First-principles data

1. B1 HfN, single-crystalline, specularity parameter p = 0, average over crystal orientations: RPBE + a Boltzmann size-effect model (remark: not checked against measurements; its bulk resistivity comes from a calculation that missed its lab check; the phonons aren't converged) thin-film resistivity at 295 K and 5 nm thickness 20.5 μΩ·cm, thin-film resistivity at 295 K and 10 nm thickness 17.1 μΩ·cm, thin-film resistivity at 295 K and 20 nm thickness 15.4 μΩ·cm, thin-film resistivity at 295 K and 50 nm thickness 14.5 μΩ·cm
2. 4H-Ag, single-crystalline, specularity parameter p = 0, average over crystal orientations: RPBE + a Boltzmann size-effect model thin-film resistivity at 295 K and 5 nm thickness 9.66 μΩ·cm, thin-film resistivity at 295 K and 10 nm thickness 6.34 μΩ·cm, thin-film resistivity at 295 K and 20 nm thickness 4.45 μΩ·cm, thin-film resistivity at 295 K and 50 nm thickness 3.18 μΩ·cm